r2SCAN meta-GGA gives CsMg2F5 (Imma) a centroid of the occupied Cs p-projected density of states of -4.57 eV and an offset of the lower fluorine p-band edge above the upper cesium p-band edge of 0.72 eV.
r2SCAN meta-GGA gives RbAlGe2O6 (C2/m) a density of 4.10 g/cc, an energy relative to competing phases of 43 meV atom⁻¹ and an energy of cohesion of 5.15 eV per atom.
an optimally tuned hybrid (PBE-based) predicts that LiYSe2 (R-3m) has a tuned percentage of short-range HF exchange of 36.3 % and a spread of the WF selected for tuning of 2.50 Å².
r2SCAN meta-GGA predicts that BeGa2O4 (Pm) has a bulk elastic modulus of 146 GPa.
r²SCAN+rVV10 gives TlCl2 (R3m) a V/N of 40 Å^3/atom.
DFT (PBE) gives YAgGe (P-62m) a V/N of 21 Å^3/atom.
G0W0 with the Bethe-Salpeter equation (from r²SCAN) predicts that natisite-type lithium titanosilicate has a lowest direct exciton energy (G0W0+BSE) of 5.12 eV and a calculated excitonic binding energy entering the optical bandgap of 1.65 eV.
r²SCANh predicts that polar orthorhombic hafnium dioxide (Pca21) has a calculated band gap of 5.9 eV. Experimentally, HfO2 (monoclinic, P21/c) has a band gap of 5.7 eV.